With rev-vdW-DF2, we obtain for an ordered monolayer of the thiol C10H5F17S (R-SH → RS* + ½ H2, R = 1H,1H,2H,2H-perfluorodecyl) on bare Ru(0001) surface (molecules packed at 3.17 per nm², 2 to a cell) (remark: this kind of calculation missed its lab check; such tilts were far too large) an average inclination of the tails to the substrate normal of 39 deg.